DFT results

| Compound | System | Theory | Remark | Result |
|---|---|---|---|---|
| the reaction Ti(N(CH3)2)2Cl2* → Ti(N(CH3)2)Cl2* + N(CH3)2* on Al-terminated Al3Ti(110) precovered with 2.9 CH3CH(CH2)CH3 per nm² | 1.4 nm² cell | harmonic transition-state theory on RPBE//rev-vdW-DF2 | the layer rearranges into a higher form than its reference, and a lower one may exist; the search may have missed a lower arrangement of the layer; may be too fast, as any rise to the separated fragments isn't counted; the reactant is unbound in this method, so this means little | log10 of the forward rate constant in s⁻¹ (200 °C) 7.1; log10 of the forward rate constant in s⁻¹ (300 °C) 8.3; log10 of the forward rate constant in s⁻¹ (400 °C) 9.1 |
| reaction TaCp2(NH)* + H* → TaCp(NH)* + CpH* on N-terminated ε-TaN(10-11) | - | harmonic transition-state theory on optB88-vdW//rev-vdW-DF2 | the same calculation in rev-vdW-DF2 missed its lab check on barriers; the barrier may be far too high, as the path may not begin at the reactant's lowest pose; the path's real top is probably higher; only an estimate, as no saddle converged | log10 of the forward rate constant in s⁻¹ (200 °C, per site at unit coverages) -6.1; log10 of the forward rate constant in s⁻¹ (300 °C, per site at unit coverages) -2.2; log10 of the forward rate constant in s⁻¹ (400 °C, per site at unit coverages) 0.6; log10 of the backward rate constant in s⁻¹ (300 °C, per site at unit coverages) -3.2 |
| reaction Al(N(CH3)2)* → Al* + N(CH3)2* on Al-terminated D023-ZrAl3(110) | - | harmonic transition-state theory on optB88-vdW//rev-vdW-DF2 | the same calculation in rev-vdW-DF2 missed its lab check on barriers; the barrier may be too low, as DFT didn't follow the whole path | log10 of the forward rate constant in s⁻¹ (200 °C) 8.0; log10 of the forward rate constant in s⁻¹ (300 °C) 9.1; log10 of the forward rate constant in s⁻¹ (400 °C) 9.8; log10 of the backward rate constant in s⁻¹ (300 °C, per site at unit coverages) 3.8 |
| Hf(CH₃)(ads) + H(ads) → Hf(ads) + CH₄(ads) on Si-terminated HfSi(210) (axes b < c < a) | - | harmonic transition-state theory on optB88-vdW//rev-vdW-DF2 | the same calculation in rev-vdW-DF2 missed its lab check on barriers; the saddle is only one stage's, and another may be higher; a lower minimum lies just before the saddle; DFT didn't follow the whole path | log10 of the forward rate constant in s⁻¹ (200 °C, per site at unit coverages) 4.6; log10 of the forward rate constant in s⁻¹ (300 °C, per site at unit coverages) 6.2; log10 of the forward rate constant in s⁻¹ (400 °C, per site at unit coverages) 7.4 |
| reaction Si₃H₈* → SiH₃SiHSiH₃* + H* on Si-terminated tetragonal WSi₂(112) precovered with 9.6 CO per nm² | supercell area of 1.24 nm² | harmonic transition-state theory on rev-vdW-DF2 | this method missed its lab check on clean surfaces' barriers; the surface itself rearranges; the layer rearranges into a lower form than its reference; the layer has a lower arrangement that the search missed; counts from the reactant's rearranged layer; the top may be too high, as its layer is in a higher form than the reactant's; the search may have missed a lower arrangement of the layer; may include a further rebuilding of the surface; the layer is metastable | log10 of the forward rate constant in s⁻¹ (200 °C) -10.8; log10 of the forward rate constant in s⁻¹ (300 °C) -6.8; log10 of the forward rate constant in s⁻¹ (400 °C) -4.1 |
| AlHCl* → AlCl* + H*, Al/Cu-terminated θ-CuAl₂(101) | - | harmonic transition-state theory on r2SCAN+rVV10//rev-vdW-DF2 | the same calculation in rev-vdW-DF2 missed its lab check on barriers | log10 of the forward rate constant in s⁻¹ (200 °C) 11.1; log10 of the forward rate constant in s⁻¹ (300 °C) 11.5; log10 of the forward rate constant in s⁻¹ (400 °C) 11.7; log10 of the backward rate constant in s⁻¹ (300 °C, per site at unit coverages) 8.6 |
| reaction Ru(hfac)2(CO)2* → Ru(hfac)(CO)2* + hfac* on Ru(0001) precovered with 3.8 CO per nm² | 1.59 nm² cell, hfac: hexafluoroacetylacetonate | harmonic transition-state theory on RPBE//rev-vdW-DF2 | a lower path may have been missed; DFT didn't follow the whole path; an earlier saddle may be higher; may be too fast, as any rise to the separated fragments isn't counted; the reactant is unbound in this method, so this means little | log10 of the forward rate constant in s⁻¹ (200 °C) 7.7; log10 of the forward rate constant in s⁻¹ (300 °C) 8.9; log10 of the forward rate constant in s⁻¹ (400 °C) 9.7 |
| the reaction CH3CH2I* → CH3CHI* + H* on Mo(110) precovered with 5.3 Br per nm² | 1.12 nm² cell | harmonic transition-state theory on rev-vdW-DF2 | this method missed its lab check on clean surfaces' barriers; the layer rearranges into a higher form than its reference, and a lower one may exist; the path may rise further; only an estimate, as no saddle converged; further bonds break past the saddle | log10 of the forward rate constant in s⁻¹ (200 °C) -8.6; log10 of the forward rate constant in s⁻¹ (300 °C) -4.7; log10 of the forward rate constant in s⁻¹ (400 °C) -2.0 |
| formation of Al(CH₃)₂* and Cl* from Al(CH₃)₂Cl* on the Al/Rh-terminated RhAl(110) slab with CH₂CHCH₂ preadsorbed at a surface density of 3.0 nm⁻² | supercell area of 1.01 nm² | harmonic transition-state theory on optB88-vdW//rev-vdW-DF2 | the same calculation in rev-vdW-DF2 missed its lab check on clean surfaces' barriers; may be too fast, as any rise to the separated fragments isn't counted | log10 of the forward rate constant in s⁻¹ (200 °C) 5.6; log10 of the forward rate constant in s⁻¹ (300 °C) 6.9; log10 of the forward rate constant in s⁻¹ (400 °C) 7.8; log10 of the reaction probability per collision from the gas (300 °C, if the layer doesn't block it) 0.0 |
| reaction Ru(CO)4* → Ru(CO)3* + CO* on Ru/Si-terminated CsCl-type RuSi(110) precovered with 3.1 N(CH3)2 per nm² | supercell area of 0.97 nm² | harmonic transition-state theory on optB88-vdW//rev-vdW-DF2 | the same calculation in rev-vdW-DF2 missed its lab check on clean surfaces' barriers; the surface itself rearranges; may be too fast, as any rise to the separated fragments isn't counted | log10 of the forward rate constant in s⁻¹ (200 °C) 3.1; log10 of the forward rate constant in s⁻¹ (300 °C) 4.7; log10 of the forward rate constant in s⁻¹ (400 °C) 5.8; log10 of the reaction probability per collision from the gas (300 °C, if the layer doesn't block it) 0.0 |
| elementary step CH₃NCH₂* + * → CH₃NCH* + H* on Ni(111) | - | harmonic transition-state theory on RPBE//rev-vdW-DF2 | - | log10 of the forward rate constant in s⁻¹ (200 °C) 10.9; log10 of the forward rate constant in s⁻¹ (300 °C) 11.3; log10 of the forward rate constant in s⁻¹ (400 °C) 11.6; log10 of the backward rate constant in s⁻¹ (300 °C, per site at unit coverages) 7.0; log10 of the reaction probability per collision from the gas (300 °C) -4.5 |
| ring opening of adsorbed cyclo[CCHCHCHCHCH] to adsorbed CHCHCHCHCHC on the mixed Al/Ru-terminated RuAl(110) surface | - | harmonic transition-state theory on RPBE//rev-vdW-DF2 | - | log10 of the forward rate constant in s⁻¹ (200 °C) 7.6; log10 of the forward rate constant in s⁻¹ (300 °C) 8.6; log10 of the forward rate constant in s⁻¹ (400 °C) 9.3; log10 of the backward rate constant in s⁻¹ (300 °C) 6.5 |